Simulation summary

## heterostructure of Al₂O₃ on 4H-SiC with (0001) substrate orientation, interstitial H (charge +1; 4.0 Å into the amorphous Al2O3 from the interface at the Si face (0001) of 4H-SiC; nearest its centre are H at 0.0 Å, O at 1.0 Å and O at 2.2 Å) in a stack
PBEsol on HSE06 geometries results
remark: atoms' shifts narrowly missed their lab check; one small model of the interface
initial-state O 1s binding-energy shift caused by the defect (one atom 1.0 Å from the defect's centre): 2.66 eV
initial-state O 1s binding-energy shift caused by the defect (one atom 2.2 Å from the defect's centre): 0.58 eV
initial-state Al 2p binding-energy shift caused by the defect (one atom 2.3 Å from the defect's centre): 0.91 eV
initial-state Al 2p binding-energy shift caused by the defect (one atom 2.5 Å from the defect's centre, the lower in value of 2 sorts there): 0.40 eV
initial-state Al 2p binding-energy shift caused by the defect (one atom 2.5 Å from the defect's centre, the higher in value of 2 sorts there): 0.71 eV
initial-state O 1s binding-energy shift caused by the defect (one atom 2.6 Å from the defect's centre): 0.42 eV

## HF/H₃PO₄-induced Si–O scission in Si(OSiH₃)₃-OSiH₃ (a cluster mimicking SiO₂) in aqueous medium, associative mechanism, 3 additional explicit waters, preformed etchant complex at 1 mol/L
r²SCAN-D4/SMD//B3LYP-D4 results
remark: this method missed its lab check
Gibbs energy barrier at 25 °C (largest rise from the reactants or any minimum reached first): 64.5 kJ/mol
log10 of the Eyring rate per bond in s⁻¹ (25 °C, 1 mol/L of preassociated etchant): 1.5